Calculations on an O atom (bonded to 3 Ga; 3.46 Å from the defect) at an O vacancy (charge 0; the missing O was bonded to 3 Ga; nearest metals Ga at 1.6 Å, Ga at 1.7 Å, Ga at 2.3 Å, Ga at 2.9 Å and Ga at 3.1 Å) in In-Ga-O in the amorphous phase (In:Ga at. ratio 1:2) with HSE06 on r2SCAN geometries (remark: such values missed their lab check; a learned potential made the glass) yield a C_Q (e²qQ/h) of ¹⁷O of 4.89 MHz.
Calculations on the dissociation of adsorbed SiH4 into adsorbed SiH3 and H on Cl-covered, Si-terminated tetragonal WSi2(112) (8.0 Cl nm⁻²) (slab cell with a surface area of 1.24 nm²) with harmonic transition-state theory on RPBE//rev-vdW-DF2 (remark: the layer has a lower arrangement that the search missed; the surface itself rearranges; counts from the reactant's rearranged layer; may include a further rebuilding of the surface) yield a base-10 logarithm of the reaction probability per incident gas molecule at 300 °C, if not blocked by the layer of -23.9.
Calculations on Co (space group P63/mmc) (in uniaxial strain normal to (10-10), lateral lattice held) with RPBE (remark: past the first instability in PBEsol) yield a true stress at 33% elongation of 29.7 GPa and a true stress at 36% elongation of 29.0 GPa.
Calculations on polar orthorhombic (Pca21) ZrO2 with Al on 3.12% of the cation sites and H on 1.56% of the anion sites (0 GPa, Zr31AlO63H quasirandom supercell, single configuration) with HSE06 (remark: not checked against measurements) yield a calculated energy band gap (counting any defect levels) of 5.4 eV.
Calculations on the gas-phase ion-pair formation e⁻ + TaEtCl4 → TaEtCl3⁺ (rearranged) + Cl⁻ + e⁻ with CCSD(T)//ωB97X-D3(BJ) (remark: not checked against measurements) yield a thermodynamic threshold energy at 0 K of 7.01 eV.
With HSE06, we obtain for an O vacancy near the interface of SiO2 on Si0.5Ge0.5(001) strained to Si (2.0 Å into the amorphous SiO2 from interface 1, total charge 0, reaction: Si-Si + HF → Si-F + H-Si) (remark: one path at one site in one model; an end point may not be fully relaxed; more than one step, with one saddle converged; not checked against measurements) an ETS relative to neutral site + HF(g) of 1.15 eV.
With HSE06 (relaxed in HSE06), we obtain for F at an interstitial site in amorphous In-Zn oxide (In:Zn = 2:1 at. ratio) (site where it relaxes to a fluoride ion in the -1 charge state, d(F–Zn) = 2.07, 2.08, 2.24 Å, EF = EC, μ_F = ½E(F2)) (remark: a learned potential made the glass; not checked against measurements; one site in one model) an E^f (q = -1) of -2.61 eV.
With HSE06 on r2SCAN geometries, we obtain for a Zn atom (neighbours O at 1.95, 1.96, 1.99 and 2.05 Å; nearest metal Zn at 2.82 Å; 4.84 Å from the defect) at an O vacancy with one H 3.3 Å away (charge 0; as H on metal; the missing O was bonded to 4 Zn; the metals nearest to the vacant site are In at 1.8 Å, Zn at 2.0 Å, Zn at 2.1 Å, In at 2.5 Å and Zn at 3.4 Å) in In-Zn-O in the amorphous phase (In:Zn at. ratio 1:5) (remark: not checked against measurements; a learned potential made the glass; it may ionize in a larger cell; the isotropic part lacks core polarization; this form is never the stable one in HSE06) an A_iso(⁶⁷Zn) of 12.7 MHz, a principal ⁶⁷Zn hyperfine coupling constant of smallest magnitude of 11.9 MHz, a ⁶⁷Zn HFC tensor principal value of intermediate magnitude of 12.2 MHz and a principal ⁶⁷Zn HFCC (largest in magnitude) of 14.1 MHz.
Calculations on N at the O position next to La at the Zr position in monoclinic ZrO2 (charge +3, spin 1/2, on the O site with 3 Zr at a mean 2.09 Å, about C1 symmetry, nucleus: Zr with 7 O at 2.04 to 2.44 Å, 3.41 Å from the atom with the most spin) with PBEsol on HSE06 geometries yield a quadrupole interaction constant eQV_zz/h for zirconium-91 of -41.8 MHz and a Voronoi atomic spin population ρ of 0.011 electrons.
Calculations on the reaction SiH3* → SiH2* + H* (further dissociation; following SiH3(NiPr2) → SiH3* + NiPr2*; the grafted Si is bonded to one O of the surface) on bare (0001) surface of α-Al2O3 (in-plane supercell area 1.37 nm²) with r2SCAN+rVV10 yield a Bader atomic charge Q(O) of the reacting atom in the transition-state structure of -1.69 e, a Bader atomic charge Q(Al) of the reacting atom in the transition-state structure of 2.55 e, a Bader atomic charge Q(Si) of the reacting atom in the transition-state structure of 2.92 e and a Bader atomic charge Q(H) of the reacting atom in the transition-state structure of -0.77 e.
With rev-vdW-DF2, we obtain for N in a subsurface interstitial site of stepped Rh(211) (N coverage 9.9 atoms/nm² (7 per cell), most weakly bound atom at its most stable site 2.15–4.3 Å below the surface, the rest staying adsorbed) (remark: this method missed its lab check on pure metals; metastable, as a structure with another adatom moved lies lower; reference state: metastable, as a structure with two adatoms bonded lies lower) a ΔE relative to on-surface N of 0.64 eV.
With r2SCAN+rVV10, we obtain for a bilayer of GaSe-type GaInS2 (S-Ga-In-S from the bottom) on GaSe in AbbA CbbC stacking (bottom-up stacking notation, uppercase anions, strained into a commensurate 1×1 cell) (remark: not checked against measurements) a stacking energy relative to AbbA BaaB of 1.32 meV per unit cell, a vdW gap d_vdW (atomic plane to atomic plane) of 3.199 Å, an electrostatic potential offset between vacuum plateaus (top minus bottom) of -393.5 mV, an interlayer shear mode (SM) frequency for rigid layers of 14.4 cm⁻¹, an interlayer breathing mode frequency in the rigid-layer approximation of 24.8 cm⁻¹ and an interlayer electron transfer (bottom to top) of 0.52 ×10¹² cm⁻².
Calculations on the 108 O atoms in amorphous In-Ga oxide (In:Ga = 2:1) (defect-free, quenched sample 6) with r2SCAN (remark: such values missed their lab check; a learned potential made the glass) yield a mean absolute ¹⁷O quadrupolar coupling constant C_Q over all sites of 3.79 MHz, a mean absolute ¹⁷O quadrupolar coupling constant C_Q over the 58 sites coordinated by 3 metal atoms of 4.87 MHz and a mean absolute ¹⁷O quadrupolar coupling constant C_Q over the 50 sites coordinated by 4 metal atoms of 2.55 MHz.
With LAK ΔSCF on r2SCAN geometries, we obtain for an In atom (neighbours O at 2.04, 2.06, 2.18, 2.19 and 2.22 Å; nearest metal Zn at 3.12 Å; 2.68 Å from the defect) at interstitial H (charge +1; as a hydroxyl; nearest metals Zn at 2.5 Å, In at 2.7 Å, Zn at 2.7 Å, In at 2.8 Å and In at 3.5 Å) in amorphous 2:1:2 indium-gallium-zinc oxide (remark: not checked against measurements; a learned potential made the glass; includes a lasting rearrangement of the glass; without the cell's charged background, about 0.2 eV higher per unit of positive charge) an In 3d core-level binding energy shift relative to the In average in the defect-free film of 0.40 eV.
With PBEsol, we obtain for Ar on Al's site at the 1/2⟨110⟩ 60° dislocation in Al (space group Fm-3m) (Burgers vector 1/2⟨110⟩, line along ⟨110⟩, glide plane (111), one defect per 8.5 Å of line) a nearest-neighbor distance of Ar at the dislocation core of 2.70 Å, a Löwdin atomic charge of Ar at the dislocation core of 0.30 e, a distance r from the core center, most stable site of 2.6 Å and an excess Voronoi volume of its most stable site in the clean dislocation core of 6.3 %.
Calculations on an Ar interstitial in Ta2N (space group P-31m, #162) (a further low-energy site, Ar surrounded by 6 Ta and 8 N, offset 2.16 Å from the closest undisplaced Ta position) with r2SCAN (remark: rough, from a coarse k-mesh) yield a V_rel of 15.7 Å^3.
Calculations on a surface Hf atom (bonded to 6 O, and to N of the adsorbate; 3.2 Å below the adsorbate-free surface's top heavy atom) beside intact adsorbed SiH2(NMe2)2 on non-crystalline HfO2 carrying 6.7 OH per nm² of surface (adsorbed at a surface density of 0.84 × 10¹⁴ per cm²) with HSE06 ΔSCF on r2SCAN+rVV10 geometries (remark: its lab check passed, but had no case like this; one small patch, and a learned potential made the glass; its calibration, in a metal, may not carry over; less sure for a transition metal in a compound) yield a BE(Hf 4f7/2) relative to E_vac of the surface prior to adsorption (single-line experimental calibration) of 20.82 eV.
Calculations on a bilayer of PtSSe (S-Pt-Se from the bottom) in AbC BcA stacking (stacking listed bottom to top, anions in uppercase) with r2SCAN+rVV10 (remark: not checked against measurements) yield an E − E(AbC AbC) of 20.14 meV per unit cell, an electrostatic potential offset between vacuum plateaus (top minus bottom) of 1287.6 mV and an interlayer electron transfer (bottom to top) of 5.29 ×10¹² cm⁻².
Calculations on gaseous MgEt2 (name: diethylmagnesium) with binary-encounter-Bethe (BEB) theory on G0W0 levels//ωB97X-D3(BJ) (remark: not checked against measurements) yield an electron-impact ionisation rate coefficient for Maxwellian electrons at kT = 2 eV of 7.2e-16 m³/s, an electron-impact ionisation rate coefficient for Maxwellian electrons at kT = 3 eV of 4.9e-15 m³/s, an electron-impact ionisation rate coefficient for Maxwellian electrons at kT = 5 eV of 2.8e-14 m³/s and an electron-impact ionisation rate coefficient for Maxwellian electrons at kT = 10 eV of 1.3e-13 m³/s.
With r2SCAN+rVV10 on rev-vdW-DF2 geometries, we obtain for an ordered monolayer of the thiol C8H18S (R-SH → RS* + ½ H2, R = octyl) on clean (001) surface of tetragonal, β-Mo2N-structured W2N (molecular coverage 3.64 nm⁻², 2 per periodic cell) (remark: not checked against measurements; the uncoated surface has a lower, rebuilt form) an average reaction energy per adsorbate (uncoated surface and gas as reference, negative = favourable) of -2.97 eV.
With DD-r2SCAN, we obtain for Zn on Cu's site next to a vacancy of O in Cu2O (space group Pn-3m) (in its lowest form at each charge) (remark: the supercell may bias an open shell's anisotropy; not checked against measurements) a biaxial strain coefficient of the defect formation energy ((001) plane, tensile positive), lowest value over all orientations, charge state 0 of 29 meV/%, a largest (most positive or least negative) strain derivative of the formation energy among defect orientations, (001) biaxial tension, q = 0 of 31 meV/%, a minimum ∂E_form/∂ε over orientations, uniaxial tension along [110] with lateral relaxation, charge state 0 of 4 meV/% and a maximum ∂E_form/∂ε over orientations, uniaxial tension along [110] with lateral relaxation, charge state 0 of 13 meV/%.
Calculations on the OH-terminated Si(111) face (OH:Si = 1:1 in the top layer) after 7.8 OH per nm² are replaced by F (1.15 nm² slab cell) with rev-vdW-DF2//r2SCAN+rVV10 (remark: r2SCAN+rVV10 missed its lab check on level shifts) yield a vacuum level offset between the modified and unmodified surfaces (modified minus unmodified), referenced to the bulk-like region of the slab of 2.19 eV.
With r2SCAN, we obtain for gallium-doped ZrO2, antipolar orthorhombic phase (Pbca), 12.5% of cation sites doped, 3.12% of oxygen sites vacant as compensation (on a (001) polar-phase template at -2% epitaxial strain, in its own energetically favored orientation, one Zr28Ga4O62 quasirandom configuration) (remark: not checked against measurements) a smallest pseudocubic lattice constant of 4.953 Å, an intermediate edge length of the pseudocubic cell of 5.177 Å and a maximum pseudocubic lattice parameter of 5.220 Å.
Calculations on the model's only O atom bonded to two Hf, one Ga and one Zn in the amorphous HfO2 in a stack of amorphous HfO2 on amorphous InGa3Zn2O8 with PBEsol on HSE06 geometries (remark: atoms' shifts narrowly missed their lab check; one small model of the interface) yield an O 1s binding energy shift in the initial-state approximation, relative to the average binding energy in the interior of the amorphous HfO2 of 0.69 eV.